Computed values

- Bi2O2Te (I4/mmm, tetragonal), (001)-oriented surface: r2SCAN surface energy 0.44 J/m²
- TiP2O7 (Pa-3), (100) surface: r2SCAN surface energy 0.77 J/m²
- Sc4Zr2Si3B3Se3 (P-62m), (0001) surface: r2SCAN surface energy 1.37 J/m²
- NbVZn4Ga2 (P4/mmm, tetragonal), (113)-oriented surface: r2SCAN surface energy 1.74 J/m²
- Ru2AlSi (Fm-3m, cubic), (331)-oriented surface: r2SCAN surface energy 2.52 J/m²
- Ba3Au4Ga4 (Immm, orthorhombic), (103)-oriented surface: r2SCAN surface energy 0.67 J/m²
- MnAu3 (Pm-3m, cubic), (221)-oriented surface: r2SCAN surface energy 1.01 J/m²
- TaBP2O9 (I-4c2, tetragonal), (110)-oriented surface: r2SCAN surface energy 1.24 J/m²
- ZnIn2Ga2As4Te (Cm, monoclinic), (001)-oriented surface: r²SCAN+rVV10 surface energy 0.79 J/m²
- CsZnInAs2 (C2/m, monoclinic), (310)-oriented surface: r²SCAN+rVV10 surface energy 0.44 J/m²
- PbAs2Te4 (C2/m, monoclinic), (20-3)-oriented surface: r²SCAN+rVV10 surface energy 0.32 J/m²
- antiperovskite Sc3InN, (111)-oriented surface: r2SCAN surface energy 1.80 J/m²
- Re6IrB3 (P63mc, hexagonal), (30-31)-oriented surface: r2SCAN surface energy 3.34 J/m²
- PbSn3O8 (C222, orthorhombic), (110)-oriented surface: r²SCAN+rVV10 surface energy 1.34 J/m²
- CaGdCo4As4 (P4/mmm, tetragonal), (102)-oriented surface: r2SCAN surface energy 1.03 J/m²
- Nb4CAs3 (P63/mmc, hexagonal), (10-17)-oriented surface: r2SCAN surface energy 1.97 J/m²
- SbAsSe3 (R3m, rhombohedral), (11-20)-oriented surface: r²SCAN+rVV10 surface energy 0.41 J/m²
- Cs3BiTe3 (P213, cubic), (310)-oriented surface: r²SCAN+rVV10 (remark: perhaps lowered by a distortion) surface energy 0.26 J/m²
- Te5S (C2, monoclinic), (110)-oriented surface: r²SCAN+rVV10 surface energy 0.23 J/m²
- CuAl2AsSe2 (I-4m2, tetragonal), (001)-oriented surface: r2SCAN surface energy 0.32 J/m²
- LiCa2Pd3 (R-3m, rhombohedral), (20-25)-oriented surface: r2SCAN surface energy 0.95 J/m²
- Pd5InAs (P4/mmm, tetragonal), (112)-oriented surface: r2SCAN surface energy 1.27 J/m²
- Mg3NiSi2O8 (R-3m, rhombohedral), (01-12)-oriented surface: r²SCAN+U (remark: may be polar) surface energy 2.56 J/m²
- ordered Mg0.2Zn0.8S (I-4, tetragonal), (120)-oriented surface: r²SCAN+rVV10 surface energy 0.70 J/m²
- HgGa2SiP4 (I-4, tetragonal), (110)-oriented surface: r2SCAN (remark: may be polar) surface energy 0.82 J/m²
- Ga2AlN3 (Imm2), (132) surface: r2SCAN surface energy 2.20 J/m²
- Co3Sn3Ge3IrTe6 (R-3, rhombohedral), (01-12)-oriented surface, non-spin-polarized: r2SCAN (remark: may be polar) surface energy 0.89 J/m²
- Ti2TeO6 (C2), (10-1) surface: r²SCAN+rVV10 surface energy 0.68 J/m²
- Sc2GaAl5 (P4/mmm), (113) surface: r2SCAN surface energy 1.37 J/m²
- 2H-NbS2, (0001)-oriented surface: r²SCAN+rVV10 surface energy 0.19 J/m²
- Mn5Pt7 (Pmmm, orthorhombic), (011)-oriented surface: r2SCAN surface energy 2.05 J/m²
- Y2BiO2 (Cmce, orthorhombic), (311)-oriented surface: r²SCAN+rVV10 surface energy 1.09 J/m²